Simulation summary

At the mBEEF level, the (0001) surface of VRu3 [P63/mmc] (4.2 Å film) shows a DOS within ~0.2 eV of E_F of 1.257 states/eV per atom.

At the rVV10 level, O substituting for F (site 5 of 6) in AuAs2F12 [P-1] (1 in 24) shows a DOS within ~0.4 eV of E_F of 0.105 states/eV per atom.

According to N12, trigonal Al₂AgAu₂Mg(10-10) surface [P-3m1] (11.6 Å thin film) (remark: doubtful) has a DOS within ~0.2 eV of E_F of 0.302 states/eV per atom.

At the r²SCAN+D3(BJ) level, orthorhombic W₂Ta₃C₅(010) surface [Immm] (8.8 Å thin film) shows a DOS within ~0.2 eV of E_F of 0.348 states/eV per atom.

According to MS1, a Cu-on-Ni substitution (Cu_Ni) (site 2 of 3) in tetragonal Ni₆Sb [P4/mmm] (sublattice concentration 1/24) (remark: doubtful: it includes the strain energy of another functional's geometry) has an energy of substitution of 0.08 eV.

At the HSE06+D3(BJ) level, a Sb-on-S substitution (Sb_S) (site 2 of 3) in orthorhombic MoTa₃S₆Se₂ [Imm2] (sublattice concentration 1/12) shows an energy of substitution of 2.61 eV.

At the DFT (r2SCAN) level, orthorhombic CuLa₃(100) surface [Pnma] (7.0 Å thin film) shows a computed band-gap energy of 0.00 eV.

According to vdW-DF3-opt1, tetragonal MgGeAs₂ [I-42d] has a computed max. energy gap near E_F of 0.560 eV and a computed energy separation between the highest filled and lowest empty states of 0.560 eV.